First-principles data

Ru(0001) (clean surface), bis(diethylamino)silane adsorbed on a full inhibitor layer of (dimethylamino)trimethylsilane (bound by SiMe3(NMe2) → SiC5H14N* + ½ H2; 1.9 per nm²), less one molecule per cell,, surface cell area 1.57 nm², p = 10 Pa
functional: transition-state theory on optB88-vdW//r²SCAN+rVV10
remark: not checked against measurements; the inhibitors move aside, over an unknown barrier; with estimated vibrations
log10(θ) at adsorption-desorption equilibrium for the intact molecule, 250 °C, reactions ignored: 0.0

methylated amorphous SiO2 (a model of SiOCH), with 2.8 Si-CH3 and 1.4 OH per nm², dichlorobis(cyclopentadienyl)hafnium adsorbed, 1.45 nm² cell, gas at 10 Pa
functional: transition-state theory on optB88-vdW//r²SCAN+rVV10
remark: not checked against measurements; one patch of a glass that a learned potential made; the slab may have a lower form
log10(θ) at adsorption-desorption equilibrium for the intact molecule, 250 °C, reactions ignored: -4.9

bare TiN(100), bis(cyclopentadienyl)dihydridomolybdenum adsorbed on a full inhibitor layer of bis(dimethylamino)dimethylsilane (bound by SiMe2(NMe2)2 → SiC4H12N* + C2H6N*; 1.1 per nm²), 1.78 nm² cell, gas at 10 Pa
functional: transition-state theory on rev-vdW-DF2//r²SCAN+rVV10
remark: not checked against measurements; its electronic state is in doubt; with estimated vibrations
log10(θ) at adsorption-desorption equilibrium for the intact molecule, 250 °C, reactions ignored: -8.3

W(110) (clean surface), tetrakis(dimethylamido)hafnium adsorbed on a full inhibitor layer of trimethoxy(propyl)silane (bound by Si(nPr)(OMe)3 → SiC5H13O2* + CH2O* + ½ H2; 2.0 per nm²), surface cell area 1.48 nm², p = 10 Pa
functional: transition-state theory on optB88-vdW//r²SCAN+rVV10
remark: not checked against measurements; the inhibitors move aside, over an unknown barrier; with estimated vibrations
log10(θ) at adsorption-desorption equilibrium for the intact molecule, 250 °C, reactions ignored: -5.5

amorphous Al2O3 with 7.2 OH per nm², Mo(CO)6 adsorbed on a full inhibitor layer of benzenethiol (bound by PhSH + OH* → C6H5S* + H2O; 2.7 per nm²), less one molecule per cell,, 1.11 nm² cell, gas at 10 Pa
functional: transition-state theory on HSE06-D3(BJ)//r²SCAN+rVV10
remark: not checked against measurements; a better pose may have been missed; one patch of a glass that a learned potential made; the slab has a lower form; with estimated vibrations
log10(θ) at adsorption-desorption equilibrium for the intact molecule, 250 °C, reactions ignored: -6.9

amorphous Si3N4 with 4.3 NH2 and 4.3 NH per nm², tetrakis(dimethylamido)hafnium adsorbed on a full inhibitor layer of 2,2,6,6-tetramethyl-3,5-heptanedione (enol) (bound by Hthd + NH2* → C11H19O2* + NH3; 1.7 per nm²), 1.16 nm² cell, gas at 10 Pa
functional: transition-state theory on HSE06-D3(BJ)//r²SCAN+rVV10
remark: not checked against measurements; one patch of a glass that a learned potential made; the slab has a lower form; with estimated vibrations
log10(θ) at adsorption-desorption equilibrium for the intact molecule, 250 °C, reactions ignored: -9.4

amorphous TiO2 with 4.1 OH per nm², tetrakis(dimethylamido)hafnium adsorbed on a full inhibitor layer of acetylacetone (enol) (bound by Hacac + OH* → C5H7O2* + H2O; 2.0 per nm²), 1.46 nm² cell, gas at 10 Pa
functional: transition-state theory on r²SCAN+rVV10
remark: not checked against measurements; one patch of a glass that a learned potential made; with estimated vibrations
log10(θ) at adsorption-desorption equilibrium for the intact molecule, 250 °C, reactions ignored: -8.4

amorphous HfO2 with 6.7 OH per nm², H2 adsorbed on a full inhibitor layer of acetic acid (bound by AcOH + OH* → C2H3O2* + H2O; 6.7 per nm²), 1.19 nm² cell, gas at 10 Pa
functional: transition-state theory on optB88-vdW//r²SCAN+rVV10
remark: r2SCAN+rVV10 missed its lab check on layers' densities and losses; one patch of a glass that a learned potential made
log10(θ) at adsorption-desorption equilibrium for the intact molecule, 250 °C, reactions ignored: -6.9

amorphous Ta₂O₅ with 4.7×10¹⁴ OH/cm², bis(ethylcyclopentadienyl)ruthenium adsorbed on a full inhibitor layer of (dimethylamino)trimethylsilane (bound by SiMe3(NMe2) + H* → SiC3H9* + C2H7N; 3.9 per nm²), less one molecule per cell,, surface cell area 1.27 nm², p = 10 Pa
functional: transition-state theory on ωB97M-V//r²SCAN+rVV10
remark: not checked against measurements; crowded by its periodic images; one patch of a glass that a learned potential made; the slab has a lower form; with estimated vibrations
log10(θ) at adsorption-desorption equilibrium for the intact molecule, 250 °C, reactions ignored: -7.4

Cu(111) (clean surface), HfCl4 adsorbed on a full inhibitor layer of pivalic acid (bound by tBuCOOH → C5H9O2* + ½ H2; 3.4 per nm²), surface cell area 1.48 nm², p = 10 Pa
functional: transition-state theory on optB88-vdW//r²SCAN+rVV10
remark: not checked against measurements; with estimated vibrations
log10(θ) at adsorption-desorption equilibrium for the intact molecule, 250 °C, reactions ignored: -9.0

bare Mo(110), bis(cyclopentadienyl)dihydridomolybdenum adsorbed on a full inhibitor layer of butanethiol (bound by BuSH → C4H9S* + ½ H2; 5.9 per nm²), 1.54 nm² cell, gas at 10 Pa
functional: transition-state theory on optB88-vdW//r²SCAN+rVV10
remark: not checked against measurements; with estimated vibrations
log10(θ) at adsorption-desorption equilibrium for the intact molecule, 250 °C, reactions ignored: -8.9

unpassivated, adsorbate-free p(2x2) Si(100) with asymmetric surface dimers, B2H6 adsorbed, surface cell area 1.18 nm², p = 10 Pa
functional: transition-state theory on optB88-vdW//r²SCAN+rVV10
remark: not checked against measurements
log10(θ) at adsorption-desorption equilibrium for the intact molecule, 250 °C, reactions ignored: -7.3